DFT results

Task: estimate the WC result for AuSbTe2 (Cmmm, orthorhombic).
Answer: Debye temperature ΘD from the average sound velocity 185.6 K

Q: What does HSE give for NiCr5Te8 (P2/m, monoclinic) (biaxially strained by -0.5% in the (001) plane) (remark: doubtful)?
A: The calculated energy band gap is 0.00 eV.

Task: estimate the DFT-LDA result for In2MgSe4 (P-42m, tetragonal) (remark: doubtful: it includes the strain energy of another functional's geometry).
Answer: ΔE relative to R-3m 17.18 meV/atom

Q: What does SevenNet-0+D3(BJ) (machine-learned potential) give for ZrLi2Cs2Se4 (C222, orthorhombic)?
A: The B0 is 20 GPa.

Q: What does r²SCAN give for Co3CrS4 (P-43m, cubic) (biaxially strained by +2% in the (001) plane)?
A: The D_calc is 4.390 g/cm3, the mean nearest-neighbour distance is 2.169 angstrom, the minimum distance from Co to its nearest neighbors is 2.198 angstrom, the maximum first-shell bond length around cobalt is 2.200 angstrom and the ε⊥ (normal to the (001) plane) is -1.092 %.

Task: estimate the rSCAN result for TaRbCl6 (C2/m, monoclinic) (remark: doubtful: it includes the strain energy of another functional's geometry).
Answer: E_f -1.81 eV/atom
In the lab, TaRbCl6 (phase not stated) shows a formation enthalpy of -1363.9 kJ/mol (single crystal, 298 K).

Task: estimate the r2SCAN+rVV10 result for C14H8Se2 (Pbca, orthorhombic) (at 2 gigapascals).
Answer: direction-averaged hole mass mh (harmonic mean) 1.106 m0

Q: What does rev-vdW-DF2 give for Sn2S3Se (C2/m) (+1% biaxial strain in the (001) plane)?
A: The CBM effective mass is 0.39 m0.

Q: What does DFT-LDA give for ZnNi2Sc2 (Immm, orthorhombic) (remark: doubtful: it includes the strain energy of another functional's geometry)?
A: The E_f is -0.51 eV/atom.

Q: What does r²SCAN give for MgSi2O5 (Cmcm, orthorhombic)?
A: The atomic volume is 9.5 A^3/atom.

Task: estimate the r²SCAN result for MnCu2Zn (P4/mmm).
Answer: magnetic moment 0.00 μB per atom

Task: estimate the DFT-LDA result for As2S2Se (R-3m, rhombohedral).
Answer: atomic volume 20.4 A^3/atom